Within DFT (r2SCAN), GaGe3N5 (C2/m, No. 12) is found to have a volume of 13 Å³/atom.